DFT results

Compound	Symmetry	Method	Remark	Net magnetic moment [μB per atom]
F2Pd	#229	r2SCAN	-	0.00
Ag2B4O7	#5	r²SCAN+rVV10	-	0.00
BeTe2	P-421m	rVV10	-	0.00
CsMgNbO4	F-43m	r²SCAN+rVV10	-	0.00
Li3MnNbO5	#2	r²SCAN+U	-	0.00
Hf6CoBi2	P-62m	r2SCAN	-	0.00
Cu3Te2	R-3m	rev-vdW-DF2	-	0.00
Ba8Mn13O40Pd3	#10	r²SCAN+U	the magnetic order is undecided	0.33
ClLi2O3V	#11	r²SCAN+rVV10	-	0.00
D022 Al3V	-	r2SCAN	-	0.00
Cl4RbTi	#63	r²SCAN+U	-	0.00
CuFeLiSe3Tl	#28	r2SCAN	-	0.00